Calculated properties

ωB97M-V//ωB97X-D3(BJ) run on gas-phase ion-pair formation e⁻ + SnH2(thf) → SnH2⁻ + THF⁺ + e⁻, thf: tetrahydrofuran (remark: not checked against measurements) finished: 0 K thermochemical threshold energy = 8.80 eV
ωB97M-V//ωB97X-D3(BJ) run on gas-phase reaction e + SOCl → SO + Cl⁺ + 2e (remark: not checked against measurements) finished: 0 K thermochemical threshold energy = 15.36 eV
B2GP-PLYP-D3(BJ)//ωB97X-D3(BJ) run on gas-phase dissociative electron attachment e⁻ + CuCp(CO) → Cu(CO)⁻ (as loosely held pieces) + Cp (remark: not checked against measurements; a ground state's spin is unsure) finished: 0 K thermochemical threshold energy = 3.43 eV
B2GP-PLYP-D3(BJ)//ωB97X-D3(BJ) run on the gas-phase ion-pair formation e⁻ + Nb(NtBu)(OH) → Nb(NtBu)⁺ + OH⁻ + e⁻ (remark: not checked against measurements; a ground state's spin is unsure) finished: 0 K thermochemical threshold energy = 9.54 eV
B2GP-PLYP-D3(BJ)//ωB97X-D3(BJ) run on the gas-phase ion-pair formation e⁻ + LaCl2(NHMe) → LaCl2⁻ + NHMe⁺ (rearranged) + e⁻ (remark: not checked against measurements) finished: 0 K thermochemical threshold energy = 8.58 eV
r2SCAN-D4//ωB97X-D3(BJ) run on gas-phase dissociative ionization e⁻ + MoO2Cl(NEtMe) → MoO2(NEtMe)⁺ + Cl + 2 e⁻ (remark: not checked against measurements) finished: 0 K thermochemical threshold energy = 12.24 eV
CCSD(T)//ωB97X-D3(BJ) run on the gas-phase ion-pair formation e⁻ + OsOCl3 → OsCl3⁺ + O⁻ + e⁻ (remark: not checked against measurements; some of this molecule's thresholds have a large triples correction) finished: 0 K thermochemical threshold energy = 12.58 eV
r2SCAN-D4//ωB97X-D3(BJ) run on gas-phase electron-impact dissociative ionization e + Al(SiH3)3 → Al(SiH3)2⁺ + SiH3 + 2e (remark: not checked against measurements) finished: 0 K thermochemical threshold energy = 9.18 eV
ωB97M-V//ωB97X-D3(BJ) run on the gas-phase dissociative electron attachment e⁻ + CuF(dmap) → Cu(dmap) + F⁻, dmap: 1-dimethylamino-2-propoxo (remark: not checked against measurements) finished: 0 K thermochemical threshold energy = 1.15 eV
B2GP-PLYP-D3(BJ)//ωB97X-D3(BJ) run on gas-phase ion-pair formation e⁻ + RuCpCl → RuCp⁺ + Cl⁻ + e⁻ (remark: not checked against measurements) finished: 0 K thermochemical threshold energy = 7.10 eV
CCSD(T)//ωB97X-D3(BJ) run on I-loss channel forming GeF⁻ in DEA to gaseous GeFI (remark: not checked against measurements) finished: 0 K thermochemical threshold energy = 1.84 eV
ωB97M-V//ωB97X-D3(BJ) run on the gas-phase dissociative ionization e⁻ + GaMe(NH2) → GaMe⁺ + NH2 + 2 e⁻ (remark: not checked against measurements) finished: 0 K thermochemical threshold energy = 9.87 eV
PBE0-D3(BJ)//ωB97X-D3(BJ) run on NH2⁻ formation via Mo atom loss upon electron attachment to gas-phase Mo(NH2) (remark: not checked against measurements; a structure keeps a stray imaginary mode) finished: 0 K thermochemical threshold energy = 2.10 eV
CCSD(T)//ωB97X-D3(BJ) run on F-loss channel forming CF2SO2OH⁻ in DEA to gaseous CF3SO3H, parent molecule: trifluoromethanesulfonic acid (remark: not checked against measurements) finished: 0 K thermochemical threshold energy = 2.65 eV
PBE0-D3(BJ)//ωB97X-D3(BJ) run on the gas-phase dissociative ionization e⁻ + Al(SH)3 → Al(SH)2 + SH⁺ + 2 e⁻ (remark: not checked against measurements) finished: 0 K thermochemical threshold energy = 14.20 eV
ωB97M-V//ωB97X-D3(BJ) run on gas-phase reaction e + RuS3 → RuS2 + S⁺ + 2e (remark: not checked against measurements; a ground state's spin is unsure) finished: 0 K thermochemical threshold energy = 14.04 eV